Computed values

- β-Si3N4(0001) with 6.0 NH2 and 6.0 NH per nm², C atom (in C8H8O2Ru; bonded to H, 2 C and Ru; C-C 1.42 to 1.43 Å, C-Ru 2.16 Å; one of 2 alike) of the adsorbed product of the step Ru(chd)(CO)3 → Ru(chd)(CO)2* + CO (chd = 1,3-cyclohexadiene), coverage 0.67 per nm²: PBEsol ΔSCF on r2SCAN+rVV10 geometries (remark: not checked against measurements; the product may have lower forms) core-level C 1s binding-energy shift (relative to C bonded to H, 2 C and Ru in gaseous Ru(chd)(CO)3, C-C 1.43 to 1.51 Å, C-Ru 2.22 Å) -1.32 eV
- Si(100)-(2×1):H,OH with one of each on every dimer and all OH along the same edge of the row, C atom (in a molecule with no bond to the surface; bonded to 3 H and C; one of 2 alike) of intact adsorbed acetone, surface concentration Γ = 0.85 nm⁻²: r2SCAN ΔSCF on r2SCAN+rVV10 geometries (remark: not checked against measurements; the surface is metastable, as it has a lower form; at best metastable, as a reacted form is lower) C 1s binding energy shift vs. C bonded to 3 H and C in gas-phase propan-2-one -0.29 eV, initial-state part of the C 1s shift (relative to C bonded to 3 H and C in gaseous acetone) 0.95 eV, final-state (screening) part of the C 1s shift (relative to C bonded to 3 H and C in gaseous acetone) -1.24 eV
- α-cristobalite SiO2(101) surface with 2.4 OSi(CH3)3 and 2.4 OH groups per nm², C atom (in a molecule with no bond to the surface; bonded to 3 H and C; C-C 1.54 Å; one of 5 alike) of intact adsorbed 2,2,6,6-tetramethyl-3,5-heptanedione (enol), surface concentration Γ = 0.61 nm⁻²: r2SCAN ΔSCF on r2SCAN+rVV10 geometries (remark: not checked against measurements; one of several forms of this termination) core-level C 1s binding-energy shift (relative to C bonded to 3 H and C in gaseous Hthd, a weighted mean over 6 such atoms) -0.21 eV, initial-state part of the C 1s shift (relative to C bonded to 3 H and C in gaseous Hthd, a weighted mean over 6 such atoms) 0.46 eV, final-state (screening) part of the C 1s shift (relative to C bonded to 3 H and C in gaseous Hthd, a weighted mean over 6 such atoms) -0.67 eV
- clean InP(110), C atom (bonded to 3 H and N; one of 8 alike) of intact adsorbed Hf(NMe2)4, surface concentration Γ = 0.68 nm⁻²: PBEsol ΔSCF on r2SCAN+rVV10 geometries (remark: not checked against measurements) core-level shift of C 1s, referenced to C bonded to 3 H and N in isolated Hf(NMe2)4, mean of 8 such atoms -0.56 eV
- 4H-SiC, pair made of a Ga-on-Si substitution and a Ga-on-Si substitution (GaSi–GaSi), 4H polytype, charge 0, on the Si site with 4 C at 1.89 to 1.90 Å, atom: C with 3 Si at 1.85 to 1.86 Å and 1 Ga at 1.98 Å, 2.0 Å from the defect: r2SCAN ΔSCF (remark: such values missed their lab check; the ground state's spin is unsure; less sure, as charge may have moved towards the hole) C 1s core-level shift relative to the same site in the perfect crystal -0.50 eV, ΔEB(C 1s) relative to the perfect-crystal C site average -0.53 eV, screening contribution to the C 1s binding-energy shift with respect to the corresponding site in the pristine crystal -0.18 eV
- gaseous 2-butyne, C atom (bonded to 2 C; one of 2 alike), free molecule: CCSD(T) with a fixed core hole on r2SCAN+rVV10 geometries EB(C 1s) − EB(C 1s of C bonded to 4 H in gas-phase CH4) -0.66 eV
- Ir(111)-(2×2)-O (θ = 1/4, fcc sites), C atom (bonded to 3 H and C; C-C 1.53 Å) of intact adsorbed tBuNH2, surface concentration Γ = 0.98 nm⁻²: RPBE ΔSCF on r2SCAN+rVV10 geometries (remark: not checked against measurements; the hole is probably overscreened in this small cell) core-level C 1s binding-energy shift (relative to C bonded to 3 H and C in gaseous tBuNH2, 1.53 Å from its heavy neighbour, after adding the adsorbate-free surface's work function) 0.28 eV
- Si-terminated bare CoSi2(111) surface (outermost trilayer Si-Co-Si), C atom (bonded to H, 2 C and Ni; one of 6 alike) of intact adsorbed NiCp2, surface concentration Γ = 0.91 nm⁻²: r2SCAN ΔSCF on r2SCAN+rVV10 geometries (remark: not checked against measurements; partly dissociated, with a bond stretched by over 18%) C 1s BE shift from C with 4 bonded H neighbors in CH4 vapor (WF of the adsorbate-free surface added) -1.27 eV, carbon 1s chemical shift (initial-state part, relative to carbon bonded to 4 H in CH4 vapour, after adding the work function of the surface without adsorbates) 2.58 eV, final-state (FS) term of the C 1s CLS (ref. C bound to 4 H in CH4 gas, adsorbate-free surface WF added) -3.85 eV